Calculated properties

formula	symmetry	system	method	remark	result
D019 Fe3Ga	-	+1.6% isotropic strain within the (10-10) plane	PBEsol	without LO-TO splitting	top optical phonon 298 cm-1
CuInNi2	I4/mmm, No. 139	-	MS-B86bl	-	volume 12.9 Å³/atom
chalcopyrite magnesium silicon arsenide	I-42d, No. 122	+0.8% isotropic strain within the (100) plane	r²SCAN	-	lowest optical phonon at the zone centre (negative if imaginary) 86.25 cm⁻¹; mean lattice thermal conductivity at 300 K 21.73 W/(m K); lattice thermal conductivity across the c axis at 300 K 21.53 W/(m K); lattice thermal conductivity along the c axis at 300 K 22.15 W/(m K); mean lattice thermal conductivity at 300 K with a single isotope of each element 21.99 W/(m K)
BaGa3Mg	I-4m2, No. 119	-	r²SCAN	-	resistivity times mean free path, ρλ (along c) 26.14 10⁻¹⁶ Ω m²
Cs3F2Br	P-3m1	-4.5% biaxial strain in the (10-10) plane	PBEsol+D3	-	energy relative to the unstrained cell 12.40 meV/atom; mean in-plane stress, positive in tension -1.479 GPa
SrSnSb2O8	C2/m	-	SevenNet-l3i5 (machine-learned potential)	-	energy of formation -1.60 eV/atom
CsCu3S2	P-3m1, No. 164	-	PBEsol	-	lowest optical phonon at the zone centre (negative if imaginary) 59.66 cm⁻¹; mean electronic relative permittivity 5.374; mean lattice thermal conductivity at 300 K 1.361 W/(m K); lattice thermal conductivity across the c axis at 300 K 1.580 W/(m K); lattice thermal conductivity along the c axis at 300 K 0.923 W/(m K); mean lattice thermal conductivity at 300 K with a single isotope of each element 1.365 W/(m K)
CoCu2NPd	P4/mmm, No. 123	-4.5% biaxial strain parallel to (001), zero out-of-plane strain	PET-OMat-S (machine-learned potential)	without LO-TO splitting	top optical phonon 678 cm-1
CuGeTi	P4/nmm, No. 129	lattice parameters set to ZrCuGe values	LDA	-	density of states within about 0.2 eV of the Fermi level 0.619 states/eV per atom
Ag2Ti	P4/nmm, No. 129	-	r²SCAN	-	lattice constant a 2.933 Å; lattice constant c 11.98 Å; density 8.496 g/cm³; mean distance to the nearest neighbour 2.856 Å; shortest distance from Ag to another atom 2.881 Å
BaLiSr	I4mm, No. 107	-	PET-MAD-S 1.6 (machine-learned potential)	-	energy of formation 0.01 eV/atom
BiTiZn	I4/mmm, No. 139	-	mBEEF	-	density of states within about 0.2 eV of the Fermi level 0.568 states/eV per atom
WRu5	P-62m	-	PBEsol	-	bulk modulus 343 GPa
Pb5SSe2Te2	R3m	-	HISS	-	calculated smallest direct gap 1.064 eV; hole mass (harmonic mean over directions) 0.131 m_e
Al4AsP2Sb	P3m1, No. 156	-	M06-2X	-	calculated smallest direct gap 3.147 eV
AlIrMoW	F-43m, No. 216	-	HSE06	-	volume 14.7 Å³/atom
Hf3NbRh2	P4/mmm, No. 123	-	PBEsol	-	energy of formation -0.57 eV/atom
As5Ti4	I4/m, No. 87	-	PBEsol	-	energy of formation -0.78 eV/atom
Y8Si5C	I-4	+2.4% biaxial strain in the (001) plane	PET-OMat-S (machine-learned potential)	-	volume 24.2 Å³/atom
Cu2LaSe4Y	P-3m1, No. 164	-	r²SCAN	-	mean electronic relative permittivity 5.442; long-wavelength refractive index (mean over directions) 2.333
Y4Fe4B3C	I4mm	-	r²SCAN	-	energy of formation -0.29 eV/atom
AgAl4CoNi2	P4/mmm, No. 123	-	rev-vdW-DF2	-	energy of formation -0.45 eV/atom
CdCu2GeS2Se2	Fmm2, No. 42	-	r²SCAN	-	hole mass (harmonic mean over directions) 0.469 m_e
W3MoSe2Te6	P3m1	-	HSE06	-	calculated band gap 0.59 eV
Cs2Li2MgS4Zn	C222, No. 21	-	PBEsol	-	volume 23.1 Å³/atom
MoPdZn2	P4/mmm, No. 123	-	OFR2	-	volume 14.1 Å³/atom
AgAl3Ti4	I4/mmm, No. 139	-	EAM (force field)	-	volume 17.6 Å³/atom
antifluorite dimagnesium carbide	-	+3% biaxial strain parallel to (001), zero out-of-plane strain	vdW-DF3-opt1	-	lowest optical phonon at the zone centre (negative if imaginary) 335.7 cm⁻¹
Mg4SeTe3	R3m	-1.6% biaxial strain in the (0001) plane	PBEsol+D3	-	calculated smallest direct gap 1.998 eV
AlIn4P4Sb	Imm2, No. 44	[010] axis strained uniaxially by +1.5%	LDA	-	calculated smallest direct gap 0.268 eV
Cl4CuLi3	R3m, No. 160	-	r2SCAN+SOC	-	energy of formation -1.69 eV/atom
Mn2B2Si	Cmmm	-	r²SCAN	-	volume 8.3 Å³/atom